Computed values

Task: estimate the DFT (r2SCAN) result for an interstitial sulfur atom (S_i) in zinc-blende indium phosphide (in the lowest-energy configuration along its migration path) (remark: this method missed its lab check).
Answer: lowest principal elastic dipole moment at charge 0 (positive sign: defect expands the lattice) 5.0 eV, second-largest principal component of the elastic dipole tensor for charge state 0 (positive if the defect expands the lattice) 5.2 eV and largest principal value of the elastic dipole tensor in charge state 0 (positive for lattice expansion) 18.2 eV

Q: What does PBEsol on HSE06 geometries give for Ta on Al's site in wurtzite AlN (P63mc) (charge +1, spin 1/2, about Cs symmetry, nucleus: Al with 4 N at 1.87 to 1.89 Å, 3.22 Å from the atom with the most spin, mean of 2 alike)?
A: The ²⁷Al CQ is -3.02 MHz and the Voronoi spin population of the atom is 0.011 electrons.

Task: estimate the r2SCAN with HSE06 band edges result for substitutional gold on the boron site (AuB) in cubic boron arsenide (remark: a charge may not be stable).
Answer: lowest charge state that is stable -2 e

Q: What does DFT (r2SCAN) give for an O atom (bonded to 3 In and 1 Zn; 2.99 Å from the defect) at an O vacancy with one H 4.1 Å away (charge -1; as H on metal; the missing O was bonded to 2 In and 2 Zn; the metals nearest to the vacant site are Zn at 1.6 Å, In at 1.8 Å, In at 2.5 Å, In at 3.1 Å and Zn at 3.3 Å) in amorphous oxide of In and Zn in the atomic ratio 1:1 (remark: not checked against measurements; a learned potential made the glass; metals trap two of the electrons, and in HSE06 such forms are almost never as stable as charge +1; without the cell's charged background, about 0.2 eV higher per unit of positive charge; with the core hole its sign may differ)?
A: The initial-state O 1s core-level binding energy shift relative to the O average in the defect-free film is 0.33 eV and the change in the atom's initial-state O 1s binding energy on introducing the defect is -0.07 eV.

Task: estimate the transition-state theory on HSE06-D3(BJ)//r2SCAN+rVV10 with a CCSD(T) cluster correction result for the etch step (*N)3Si(NH2) + HCl(g) → (*N)2SiCl(NH2) + *NH (HCl breaking the Si-N back bond) on β-Si3N4(10-10) with surface group densities of 4.5 nm⁻² for NH2 and 4.5 nm⁻² for NH (1.32 nm² slab model) (remark: r2SCAN+rVV10 missed its lab check on barriers; a higher saddle may lie on the way; the saddle covers only a later part of the step).
Answer: log₁₀ of the barrier-crossing rate (s⁻¹ per free site) from the gas phase at 600 °C and 1 Torr -4.1

Q: What does LAK ΔSCF on r2SCAN geometries give for an In atom (neighbours O at 2.05, 2.09, 2.18, 2.29 and 2.34 Å; nearest metal In at 3.20 Å; 2.47 Å from the defect) at an O vacancy (charge +2; the missing O was bonded to 4 In and 1 Zn; nearest metals In at 2.3 Å, In at 2.3 Å, Zn at 2.4 Å, In at 2.4 Å and In at 2.5 Å) in amorphous oxide of In and Zn in the atomic ratio 2:1 (remark: not checked against measurements; a learned potential made the glass; without the cell's charged background, about 0.2 eV higher per unit of positive charge)?
A: The core-electron binding energy shift ΔCEBE of In 3d from the In mean in the defect-free film is 0.76 eV.

Q: What does r2SCAN+rVV10//rev-vdW-DF2 give for the reaction CH3OH* → CH2OH* + H* on Mo(110) precovered with 2.3 (EtCp) per nm² (1.75 nm² cell) (remark: the same calculation in rev-vdW-DF2 missed its lab check on clean surfaces' barriers)?
A: The intrinsic activation energy of the surface step, from the adsorbed reactant is 0.78 eV and the ETS − E(separately adsorbed products) is 1.63 eV.

Q: What does r2SCAN+rVV10//rev-vdW-DF2 give for the reaction Si2H6* → SiH3SiH2* + H* on Si-terminated CoSi2(111) precovered with 1.3 iPr-amd per nm² (1.49 nm² cell, iPr-amd: N,N'-diisopropylacetamidinate) (remark: the same calculation in rev-vdW-DF2 missed its lab check on clean surfaces' barriers)?
A: The intrinsic activation energy of the surface step, from the adsorbed reactant is 0.39 eV, the ETS − E(separately adsorbed products) is 1.73 eV and the transition-state energy relative to the gas-phase reactant is 0.08 eV.

Task: estimate the CCSD(T)//ωB97X-D3(BJ) result for the dissociation of gaseous HfF4(AsH3) into HfF4 and AsH3 (remark: not checked against measurements).
Answer: bond dissociation energy at 0 K 0.30 eV

Q: What does DFT (r2SCAN) give for the recoil ejection of AlO from the surface of initially bare Al(110), then modified (added O: 2.2 per nm²) (kick along the outward normal to the group AlO as a whole with ligands that it shared with its neighbours, which has 6 Al-Al, 1 Al-O and 2 O-Al bonds to the surface and whose Al lies 1.29 Å below the highest atom, 0.90 nm² cell at 0 K)?
A: The mean Bader charge on the bonded Al neighbors before the kick is 0.33 e and the mean Bader charge on the bonded O neighbors before the kick is -1.77 e.

Task: estimate the optB88-vdW//rev-vdW-DF2 result for the reaction H2* → 2 H* on Al-terminated γ-TiAl(110) precovered with 4.4 N(CH3)2 per nm² (lateral cell area: 1.37 nm²) (remark: not checked against measurements).
Answer: reaction energy for separately adsorbed reactants and products -1.49 eV

Q: What does ωB97X-D3(BJ) give for the reactant complex of the gas-phase abstraction Pt(acac)2 + CH3 → Pt(CH3C(O)CHC(CH2)O)(acac) + CH4 (doublet; acac: acetylacetonate)?
A: The C–H separation for the bond that undergoes scission in the reaction is 1.10 Å, the C-H Mayer bond order (bond broken by the reaction) is 0.95, the C–H distance (bond formed in the reaction) is 3.60 Å and the MBO(C–H) for the bond formed during the reaction is 0.00.

Q: What does PBEsol ΔSCF on r2SCAN+rVV10 geometries give for a C atom (in C4H12N2Si; bonded to 3 H and N; one of 4 alike) of reacted SiH2(NMe2)2 (split into C4H12N2Si (on Ir and O), H (on O) and H (on Ir)) on Ir(111), with a quarter layer of O in fcc hollows (2×2) (coverage 0.98 per nm²) (remark: not checked against measurements; other products may be lower; the hole is probably overscreened in this small cell)?
A: The core-level C 1s binding-energy shift (relative to C bonded to 3 H and N in gaseous SiH2(NMe2)2, after adding the adsorbate-free surface's work function) is 0.32 eV.

Task: estimate the ωB97M-V/SMD//B3LYP-D4 result for the second transition state in the aqueous cleavage of the Si-Ge bond of SiH(OH)2-GeH3 (a cluster model of SiGe) by acid hydrolysis with H3O⁺ (3 further explicit waters, etchant at 1 mol/L, direct path with no adduct; at this point: 2 H transfers).
Answer: IAO net charge q(Si) of the central atom 1.69 e and charge of the departing Ge atom in the intrinsic atomic orbital basis -0.16 e

Task: estimate the HSE06 ΔSCF on r2SCAN+rVV10 geometries result for a C atom (in C2H5Zn; bonded to 2 H, C and Zn) of the adsorbed product of the step O-H* + ZnEt2 → O-ZnEt* + C2H6 on amorphous HfO2 surface at a coverage of 6.7 OH per nm² (surface concentration Γ = 0.84 nm⁻²) (remark: its lab check passed, but had no case like this; one small patch, and a learned potential made the glass; the product may have lower forms).
Answer: C 1s binding energy (referenced to the vacuum level of the adsorbate-free surface, calibrated to one measured line) 288.37 eV

Q: What does transition-state theory on r2SCAN+rVV10 give for the reaction O-H* + SiMe4 → O-SiMe3* + CH4 (first ligand exchange) on OH-terminated α-cristobalite SiO2(101) with 4.9 OH nm⁻² as single silanols (lateral cell size 1.63 nm²) (remark: this method missed its lab check on barriers)?
A: The log10 of the barrier-crossing rate in s⁻¹ per vacant site from the gas phase at 100 °C and 1 Torr is -18.0, the log10 of the barrier-crossing rate in s⁻¹ per vacant site from the gas phase at 200 °C and 1 Torr is -14.0, the log10 of the barrier-crossing rate in s⁻¹ per vacant site from the gas phase at 300 °C and 1 Torr is -11.3, the log10 of the barrier-crossing rate in s⁻¹ per vacant site from the gas phase at 400 °C and 1 Torr is -9.5, the log10(kf/s⁻¹) at 100 °C starting from the adsorbed pre-reaction complex is -12.6 and the log10(kf/s⁻¹) at 200 °C starting from the adsorbed pre-reaction complex is -7.6.